Simulation summary

[RPBE//rev-vdW-DF2] the reaction C2H5* → C2H4* + H* on Si-terminated hexagonal MoSi2(10-11) (remark: the surface itself rearranges): activation energy from the adsorbed reactant = 1.59 eV